Computed values

[HSE06] In3HfRh8 (P3m1), on the lattice of Cd3HfRh8: D(E) averaged from about 0.4 eV below to about 0.4 eV above EF = 0.533 states/eV per atom
[HSE06] Sn2GePb5 (Imm2): D(E) averaged from about 0.4 eV below to about 0.4 eV above EF = 0.181 states/eV per atom